Simulation summary

MACE-MPA-0 (machine-learned potential) predicts that Cd$_2$SnPbP$_3$Bi (P1) has a bulk modulus of 35 GPa.
PET-OMat-S (machine-learned potential) predicts that ZrZnPbAl (Pmmm) has a bulk modulus of 78 GPa.
DFT (PBEsol) gives Ag$_6$InSb (I4/mmm) a bulk modulus of 96 GPa.
MACE-MPA-0 (machine-learned potential) gives La$_4$Ga$_2$O (I4/mmm) a bulk modulus of 63 GPa.
SevenNet-l3i5 (machine-learned potential) gives Zr$_3$NbIn$_2$C$_2$ (P3m1) a bulk modulus of 118 GPa.
MACE-MPA-0 (machine-learned potential) predicts that Ag$_3$POTe$_3$ (Cm) has a bulk modulus of 26 GPa.
SevenNet-l3i5+D3(BJ) (machine-learned potential) predicts that Ga$_4$Al$_3$SbAs$_6$ (R3m) has a bulk modulus of 64 GPa.
HSE06 hybrid DFT gives ZrGaNi$_6$ (P4/mmm) a bulk modulus of 188 GPa.
HSE06 hybrid DFT gives Zr2FeSi2 (C2/m) a bulk modulus of 171 GPa.
DFT (PBEsol) gives GdCoGe$_3$ (I4mm) a bulk modulus of 110 GPa.
MACE-MPA-0 (machine-learned potential) gives VAu6Ni (P4/mmm) a bulk modulus of 130 GPa.
r2SCAN meta-GGA predicts that VCrB4 (Pmma) (on the lattice of VWB4) has a bulk modulus of 203 GPa.
PET-OMat-S (machine-learned potential) gives Mn$_2$CuGa (P4/mmm) a bulk modulus of 105 GPa.
r2SCAN meta-GGA predicts that V2Co3 (Cmcm) has a bulk modulus of 242 GPa.
rigid-ion Morse (force field) gives SrZnGe$_2$O$_6$ (R-3) a bulk modulus of 97 GPa.
SevenNet-0 (machine-learned potential) predicts that CsSrH3 (Pm-3m) has a bulk modulus of 21 GPa.